Simulation summary

Calculations on HfRh8 (I4/mmm) with r2SCAN yield an absorption of a small sphere in water (400 to 700 nm) of 11 μm²/μm³ and an absorption of a small sphere in water (700 to 1350 nm) of 2.1 μm²/μm³.
With r2SCAN, we obtain for NiFe15 (#221) an absorption of a small sphere in water (400 to 700 nm) of 15 μm²/μm³ and an absorption of a small sphere in water (700 to 1350 nm) of 5.8 μm²/μm³.
Calculations on AgPu2S4 (Fd-3m) with r²SCAN+rVV10 yield an absorption of a small sphere in water (400 to 700 nm) of 7.4 μm²/μm³ and an absorption of a small sphere in water (700 to 1350 nm) of 3.6 μm²/μm³.
Calculations on YBa3Te4 (#65) with r²SCAN+rVV10 yield an absorption of a small sphere in water (400 to 700 nm) of 2.5 μm²/μm³ and an absorption of a small sphere in water (700 to 1350 nm) of 11 μm²/μm³.
With r2SCAN, we obtain for BiCoLa4 (#15) an absorption of a small sphere in water (400 to 700 nm) of 15 μm²/μm³ and an absorption of a small sphere in water (700 to 1350 nm) of 5.5 μm²/μm³.
Calculations on TaY2B6 (#191) with r2SCAN yield an absorption of a small sphere in water (400 to 700 nm) of 14 μm²/μm³ and an absorption of a small sphere in water (700 to 1350 nm) of 6.1 μm²/μm³.
With r2SCAN, we obtain for ScMgRhPd (F-43m) an absorption of a small sphere in water (400 to 700 nm) of 25 μm²/μm³ and an absorption of a small sphere in water (700 to 1350 nm) of 5.1 μm²/μm³.
Calculations on Al4PtPd3 (#146) with r2SCAN yield an absorption of a small sphere in water (400 to 700 nm) of 15 μm²/μm³ and an absorption of a small sphere in water (700 to 1350 nm) of 4.4 μm²/μm³.